{"compound": "WOS", "space_group": "P4/nmm", "method": "PBEsol+U", "N(E) within ~0.2 eV of E_F [states/eV per atom]": 0.457}
{"compound": "Ca2MgGeN", "space_group": "P4/mmm", "method": "SevenNet-l3i5 (machine-learned potential)", "bulk elastic modulus [GPa]": 68}